Simulation summary

compound  symmetry  system  theory  remark  result
wurtzite GaN  P63mc  As on N's site next to C on Ga's site  DFT-HSE06  As_N–C_Ga can rearrange into a lower defect  metastable trap level E_t − E_v (+3/+2) 0.62 eV; metastable trap depth E_c − E_t (+3/+2) 2.57 eV
double perovskite MoMgBa2O6  -  potassium on the barium site (K(Ba))  DD-RSH-CAM  -  trap level E_t − E_v (+1/0) 1.20 eV; trap depth E_c − E_t (+1/0) 3.30 eV; trap level E_t − E_v (0/-1) 1.72 eV; trap depth E_c − E_t (0/-1) 2.77 eV